Computed values

Compound; Symmetry; System; Functional; Remark; Result
Ba2PbSbO6; R-3; -; r²SCAN+rVV10; -; "current spin polarisation (positive for majority spin) 0.00 %; r.m.s. velocity on the Fermi surface 6.54 10⁵ m/s; minimum plasma frequency over all directions 2.86 eV; resistivity–mean free path product 39.9 10⁻¹⁶ Ω m²; ρλ along the best axis 39.7 10⁻¹⁶ Ω m²; ρλ along the worst axis 40.0 10⁻¹⁶ Ω m²"
TiV4Al2C3; R-3m; -; phonons alone in r²SCAN, at 300 K; -; r2SCAN electron mean free path at 300 K 8.3 nm
Cu2ZnIn2S5; Cm; -; r²SCAN's bands fitted to HSE06's (with spin-orbit coupling); -; electronic band gap used (HSE06 hybrid functional, spin-orbit effects included) 1.20 eV
Al2WO6; P6/mcc; -; r²SCAN0; -; atomic volume 14.0 Å3/atom
BaCu14O8; P3121; temperature: 300; r²SCAN+U; -; c-axis lattice thermal conductivity at 300 K from the Boltzmann transport equation with r2SCAN+U 0.80 W/(m·K)
Ti2SnO6; P321; -; DFT-r2SCAN; -; atomic volume 10.8 Å3/atom
LiGaGe2N4; Pc; -; DFT-HSE06; -; magnetic moment 0.00 μ_B/atom
CuAuInSb; P3m1; -; DFT-r2SCAN; -; K0 90 GPa
Li4CuAgSb2; I-42d; (112) face; r²SCAN+rVV10; may be polar; surface energy σ 0.66 J/m2
LaWB4; Cmmm; -; DFT-r2SCAN; -; magnetic moment 0.00 μ_B/atom
Ta4GeSi7; P3212; -; DFT-r2SCAN; -; magnetic moment 0.00 μ_B/atom
Tm10Zr4O23; Amm2; -; r²SCAN0; -; atomic volume 15.0 Å3/atom
Y3Ni2B6; Immm; -; isotropic Eliashberg theory in PBEsol; -; Tc (isotropic Migdal–Eliashberg) 0.4 K
Zn8Bi3Sb13; P1; temperature: 300; r²SCAN+rVV10; -; "largest eigenvalue of κ_lat (r2SCAN, phonon BTE, T = 300 K) 4.76 W/(m·K); κL (avg., isotopically pure, 300 K, r2SCAN-BTE) 4.36 W/(m·K); four-phonon scattering fraction for heat-carrying modes at 300 K from the Boltzmann transport equation with r2SCAN 9.6 %; κ-weighted median phonon MFP (r2SCAN, BTE, 300 K) 201.1 nm; lattice thermal conductivity along the a axis at 300 K from the Boltzmann transport equation with r2SCAN 4.64 W/(m·K); component of the lattice thermal conductivity tensor along b at 300 K (DFT-r2SCAN, BTE) 4.74 W/(m·K)"
D03 Fe3Co; Fm-3m; -; DFT-PBEsol; -; "intrinsic (phonon-limited) resistivity along the easy transport direction at 300 K 5.67 μΩ-cm; average phonon-limited current spin polarization 75 %; absolute value of the average spin polarisation of the phonon-limited current 75 %; maximum current spin polarization in any direction (electron–phonon scattering only) 75 %"
β-NaFeO2-type zinc germanium dinitride; -; -; DFT-r2SCAN; -; high-frequency dielectric constant ε∞ (r2SCAN) 5.52
LaPd; Pm-3m; (211) face; DFT-r2SCAN; -; surface energy σ 0.82 J/m2
Ti4Si2N7; P-3m1; double counting: following, kelvin: 600, wavelength: 555; r²SCAN+DMFT at 600 K with no U on the anions, paramagnetic; -; energy of the lowest-lying plasmon mode within DMFT (polarisation-averaged or polarised along the best-conducting direction) 1.96 eV
KRaHgAs; F-43m; -; r²SCAN+rVV10; with spin-orbit coupling; formation energy with respect to competing phases 34 meV/atom
Ta2As; Pnnm; -; r²SCAN+rVV10, for the best-conducting or the mean polarisation; above a zero of ε1 at 1.84 eV that is too damped to count; lowest plasmon energy (best-conducting or mean polarization) 21.72 eV
Be2GaVO6; P-1; -; DFT-r2SCAN; -; magnetic moment 0.00 μ_B/atom
CsLiZn2Br6; P1; -; G0W0 from r²SCAN; -; "lowest direct r2SCAN+G0W0 bandgap 6.33 eV; minimum direct gap minus fundamental gap from G0W0 on top of r2SCAN 0.00 eV"
SrPt2Al; R-3m; -; DFT-PBEsol; -; K0 73 GPa
CuAu-ordered CuAlSe2; P-4m2; -; r²SCAN+rVV10; -; formation energy per atom -0.72 eV per atom
Sr3Co4Ge4; I-43m; -; DFT-r2SCAN; -; "mass density 6.22 g/cm³; cohesive energy Ec 3.96 eV per atom; DOS(EF) 0.269 per eV per atom"
Mg2ZnF6; P42/mnm; temperature: 300; DFT-r2SCAN; -; "largest eigenvalue of κ_lat (r2SCAN, phonon BTE, T = 300 K) 10.61 W/(m·K); κL (avg., isotopically pure, 300 K, r2SCAN-BTE) 9.67 W/(m·K); four-phonon scattering fraction for heat-carrying modes at 300 K from the Boltzmann transport equation with r2SCAN 8.0 %; κ-weighted median phonon MFP (r2SCAN, BTE, 300 K) 21.3 nm; lattice thermal conductivity along the a axis at 300 K from the Boltzmann transport equation with r2SCAN 8.97 W/(m·K); component of the lattice thermal conductivity tensor along b at 300 K (DFT-r2SCAN, BTE) 8.97 W/(m·K)"
BiScS3; P21/m; -; DFT-r2SCAN; -; atomic volume 26.1 Å3/atom
MgSi8C8; R-3m; -; DFT-HSE06; -; magnetic moment 0.00 μ_B/atom
Li3Pd2; R-3m; -; rev-vdW-DF2; -; "mass density 5.68 g/cm³; DOS(EF) 0.224 per eV per atom"
CsTl3Sn4S6; P-1; -; r²SCAN+rVV10; -; atomic volume 29.1 Å3/atom
Ru3OsSi4; R-3m; -; DFT-r2SCAN; -; K0 290 GPa
KLa2Ga3GeAs4O2; P21/m; temperature: 300; DFT-r2SCAN; -; r2SCAN BTE lattice thermal conductivity along c at 300 K 2.43 W/(m·K)